At the HISS level, a single O vacancy in the near-interface region of an amorphous SiO2/(-201)-oriented β-Ga2O3 structure (1.0 Å into the β-Ga2O3 from interface 1, at a site bonded to 3 Ga + 1 Si) (remark: one site in one model; not converged with the cell's size; the same calculation in HSE06 missed its lab check) shows an ε(+2/0) above the β-Ga2O3 valence band maximum of 4.45 eV.
At the DFT-r2SCAN level, the oxygen vacancy with an added nitrogen atom near the interface of amorphous Al2O3 deposited on β-Ga2O3(-201) (d_int = 1.1 Å (in a-Al2O3, from interface #1)) (remark: one site in one model; one charge is only metastable; the glass itself may hold the carrier; a lower electronic state wasn't relaxed; the same calculation in HSE06 missed its lab check) shows an ε(+3/+2) above the β-Ga2O3 valence band maximum of 0.05 eV.